DFT results

HfNI (R-3m), sheet, 2 layers
functional: DFT (PBE)
electron affinity (EA): 3.89 eV

SnSiO4 (Pc), (010) slab, 16.0 Å film
functional: HSE06@PBE
calculated energy gap: 4.49 eV

Mo2SeS2Te, two-dimensional (2D) nanosheet
functional: PET-MAD-S 1.6 (machine-learned potential)
mixing energy relative to isostructural Mo2S3Te and Mo2Se3Te sheets: -4.830 meV/atom

Mo3S4Se2 (Cm), two-dimensional (2D) nanosheet, 2 layers
functional: PBE+D3(BJ)
remark: doubtful
electron affinity (EA): 4.81 eV

Ni2GeSi (Pmn21), (100) slab, 5.0 Å film
functional: DFT (PBEsol)
workfunction: 4.62 eV

Sn2SSe (Pmc21)
functional: PBE0@PBE
calculated energy gap: 1.65 eV

GaAlPSb (R3m)
functional: DFT (PBEsol)
ΔHf: -0.25 eV per atom

SnGeBi4Te8 (C2/m), sheet, 2 layers
functional: DFT-LDA
electron affinity (EA): 4.33 eV

YLaSb2Te2 (P4mm)
functional: DFT (PBE)
remark: doubtful
density of states within about 0.4 eV of the Fermi energy: 0.213 states/eV per atom

TaWN2 (Pmc21), (010) slab, 17.5 Å film
functional: DFT (PBE)
average nearest-neighbor distance ⟨dNN⟩: 2.182 Å
separation of the film's two opposite outermost atomic planes: 15.81 Å
minimum distance between any two atoms: 2.100 Å

chalcopyrite copper indium diselenide, (110) slab, 4.1 Å film
functional: PBE+D3(BJ)
remark: doubtful: it includes the strain energy of another functional's geometry
surface energy γ: 0.56 J/m2

CoNi (R-3m), (11-20) slab, 3.7 Å film
functional: DFT-LDA
density of states within about 0.2 eV of the Fermi energy: 1.626 states/eV per atom
largest local magnetic moment (spin contribution): 1.879 μ_B

Ru2Pt (Immm), (010) slab, 7.6 Å film
functional: r2SCAN meta-GGA
density of states within about 0.2 eV of the Fermi energy: 1.358 states/eV per atom

In2Ga3AlN6 (Cm)
functional: AM05
ΔHf: -0.51 eV per atom

rhombohedral molybdenum disulfide, two-dimensional (2D) nanosheet, 3 layers
functional: DFT-LDA
remark: doubtful
electron affinity (EA): 4.63 eV
observed: MoS2 (P63/mmc): electron affinity 4 eV

IrPt2Ni5Si4 (P3m1)
functional: SevenNet-0 (machine-learned potential)
ΔHf: -0.52 eV per atom

KBiS2, (11-20) film, about 10 Å thick, with Ag for the outermost K
functional: r2SCAN meta-GGA
E_vac − E_VBM: 5.43 eV

In2SeS (R3m), two-dimensional (2D) nanosheet, 3 layers
functional: PBE+D3(BJ)
remark: doubtful
E_vac − E_VBM: 5.97 eV

Ti3Co2NiSi3 (Amm2)
functional: vdW-DF-cx
calculated energy gap: 0.00 eV

PdNiGeSi (Pmn21), (100) surface, 6.9 Å film
functional: DFT (PBEsol)
surface energy γ: 1.63 J/m2

AgAl (P3m1), substitutional lithium on the silver site (site 1 of 4), 1 in 16
functional: MACE-MPA-0 (machine-learned potential)
substitutional energy: -0.56 eV

rock-salt potassium fluoride, (110) slab, 9.4 Å film
functional: PET-OMat-S (machine-learned potential)
surface energy γ: 0.40 J/m2

MgCd2Zn3O6 (P31m)
functional: DFT (PBEsol)
cell volume per atom: 13.1 Å^3/atom

MgMn3Te4 (P-4m2), neutral Mn-on-Mg antisite, 32-atom cell
functional: B3LYP
calculated largest energy gap near the Fermi level: 2.949 eV
calculated E_LUMO − E_HOMO: 2.949 eV
total spin moment per cell: 5 μ_B
largest local magnetic moment (spin contribution): 4.341 μ_B